DFT results

HSE06-D3(BJ)//r2SCAN+rVV10 gives methoxo(methyl)bis(methylcyclopentadienyl)hafnium adsorbed on a full inhibitor layer of butylphosphonic acid (bound by BuPO3H2 + OH* → PC4H10O3* + H2O; 3.3 per nm²), less one molecule per cell, on amorphous HfO₂ with 6.7×10¹⁴ OH/cm² (in-plane cell area 1.19 nm²) (remark: not checked against measurements; one patch of a glass that a learned potential made) a ΔE_ads for the molecularly adsorbed state (negative = stable) of -1.28 eV.

B3LYP-D4/C-PCM predicts that the transition state in the aqueous cleavage of the Si-H bond of Si(BH3⁻)(SiH3)(OH)-H (a cluster model of silicon with boron) by water (3 further explicit waters, in pure water, direct path with no adduct; at this point: Si-O forms, Si-H breaks and 3 H transfers) has a r(Si–H_leaving) of 2.051 Å, an absolute value of the imaginary frequency of 400 cm^-1, a d(Si–O) of the forming bond of 1.758 Å and a forming bond–leaving group bond angle of 81 degrees.

r2SCAN+rVV10 gives one Xe atom on free-standing monolayer h-BN with a triangular nine-atom hole (six B and three N) whose 9 rim atoms each carry one H (in the physisorbed state) a distance along the surface normal from the sheet mid-plane of 2.20 Å, a distance to the centre of the defect measured parallel to the sheet of 1.23 Å, a Xe Bader charge of 0.01 e, a minimum Xe(guest)–H(sheet) distance of 3.15 Å, a minimum Xe(guest)–N(sheet) distance of 3.76 Å and a largest shift in position of a sheet atom of 0.05 Å.

r2SCAN meta-GGA predicts that an isolated 1.02 nm thick (100) slab of scandium trialuminide (Pm3̄m, no. 221) (5 atomic layers thick, Al-terminated top and bottom, top side covered with 6 ordered N adatoms per nm², current in the [010] direction at 300 K, site-projected within atomic spheres) has a relative contribution of adsorbed nitrogen to the ballistic conductance of 7.6 %, a relative contribution of atomic layer 1 from the top (aluminum) to the ballistic conductance of 7.3 %, a G_layer/G_total (ballistic, layer 2 from the top, Al/Sc) of 37.8 %, a relative contribution of atomic layer 3 from the top (aluminum) to the ballistic conductance of 10.1 %, a G_layer/G_total (ballistic, layer 4 from the top, Al/Sc) of 27.0 % and a relative contribution of atomic layer 5 from the top (aluminum) to the ballistic conductance of 10.2 %.